First-principles data

| crystal | symmetry | case | method | remark | result |
|---|---|---|---|---|---|
| an intermediate of the gas-phase ligand exchange Ru(CH2CHCH2)2(cod) + AlCl3 → Ru(CH2CHCH2)(cod)Cl + Al(CH2CHCH2)Cl2 | - | singlet, with both the old and the new bonds; cod: 1,5-cyclooctadiene | ωB97X-D3(BJ) | - | entropy minus the summed entropies of the isolated reactants, all at 1 bar and 298 K -172.8 J/(mol K); Hirshfeld fragment charge (first reactant) 0.29 e |
| adsorbate-free AlN(10-10) | - | ordered monolayer of the sulfonic acid C4H10O3S (R-SO3H → RSO3* + H*, R = butyl, H* on a surface anion), packing density 3.24 molecules/nm², 1 per supercell | rev-vdW-DF2 | this kind of calculation missed its lab check; such tilts were far too large | angle between the chain axis and the surface normal 60 deg |
| clean copper (100) surface | - | ordered monolayer of the carboxylic acid C13H23F3O2 (R-COOH → RCOO* + ½ H2, R = 12,12,12-trifluorododecyl), packing density 3.94 molecules/nm², 1 per supercell | rev-vdW-DF2 | - | number of gauche defects in the tails 0 per cell; average number of bonds formed with the substrate 3 per molecule; average O(molecule)–Cu(surface) bond distance 2.07 angstrom |
| (111) facet of CaF2 | - | reaction Ca(OCH3)2* → Ca vacancy + Ca(OCH3)2(g) at a top Ca atom (originally bonded to 7 F), 1.52 nm² supercell | RPBE//r2SCAN+rVV10 | not checked against measurements | etch product desorption energy 4.30 eV |
| zincite (zinc monoxide) | - | indium substituting for zinc next to silver substituting for zinc (In(Zn)–Ag(Zn)), charge +1, spin 1/2, about C1 symmetry, nucleus: In with 4 O at 2.01 to 2.06 Å, part of the defect, 3.55 Å from the atom with the most spin | DD-PBE0 on HSE06 geometries | rough, as it's sensitive to the k-mesh; the isotropic part lacks core polarization | ¹¹⁵In isotropic hyperfine constant -3.96 MHz; anisotropic ¹¹⁵In hyperfine interaction constant b (A∥ = a + 2b) -0.26 MHz |
| NH2 adsorbed on hydroxylated tetragonal SrTiO3(001), SrO-terminated, with 3.3 OH bridging two Sr and 3.3 lattice OH per nm² | - | associative (non-dissociative) adsorption at 0.83 nm⁻² | HSE06-D3//r2SCAN+rVV10 | not checked against measurements; the real surface's reconstruction is left out; the surface is metastable, as it has a lower form | adsorption energy E_ads (negative = exothermic) -0.65 eV |
| isolated Ta adatom on monolayer-H-covered diamond(111), one H bonded to each top C atom | - | - | GGA-PBEsol | the same calculation in r2SCAN+rVV10 missed its lab check on metal adatoms | ΔE_ads from the free atom (negative = exothermic) -0.243 eV |
| the aqueous cleavage of the Ge-O bond of Ge(OH)-OGeOH (a cluster model of GeO) by acid hydrolysis with H3O⁺ | - | 3 further explicit waters, etchant at 1 mol/L, associative path | B3LYP-D4/C-PCM | this method missed its lab check | increase in Gibbs energy at 25 °C across the pair of points setting the barrier in ωB97M-V 14.5 kJ mol⁻¹ |
| boron nitride (BN) | F-43m | B knock-on, individual trajectory, 184-atom cell, T = 0 K, struck atom bound to 4 N atoms and given 61.6 eV of kinetic energy, directed about 3° from [-1-1-1] and 68° from the direction of a bonding partner, N atom 4.7 Å forward along the recoil axis at a lateral offset of 0.2 Å | PBEsol on r2SCAN geometries | not checked against measurements | excess potential energy ΔE_pot over the pristine lattice at the trajectory's highest-energy snapshot 43.54 eV |
| amorphous phase of In-Ga-Zn-O with 2:3:1 cation stoichiometry | - | O atom (bonded to 3 Ga at 1.83 to 1.89 Å), pristine, quenched model 8 | r2SCAN with semicore states | such values missed their lab check; a learned potential made the glass | ¹⁷O quadrupolar coupling constant C_Q 5.84 MHz |
| carborundum (SiC) | F-43m | C-site O impurity at the Lomer edge dislocation with Si core, Burgers vector 1/2⟨110⟩, line along ⟨110⟩, glide plane (001), core structure: 5/7 ring, one defect per 12.3 Å of line | r2SCAN meta-GGA | the crystal between the cell's cores is strongly sheared | nearest-neighbor distance of O at the dislocation core, charge state +2 1.72 angstrom; net atomic charge of O at the dislocation core from Löwdin population analysis, charge state +2 -0.79 e; distance of the lowest-energy site from the dislocation core centre, charge state +2 1.7 angstrom; excess Voronoi volume, in the undecorated dislocation core, of the lowest-energy site for defect charge +2 32.7 % |
| AlMo3 | Pm-3n | niobium substituting for molybdenum (Nb(Mo)) | r2SCAN meta-GGA | - | Bader charge on Nb 0.52 e; μ(Nb) 0 μ_B; relaxation volume ΔV_rel 2.6 Å^3; minimum Nb-Mo distance 2.49 angstrom; minimum Nb-Al distance 2.78 angstrom |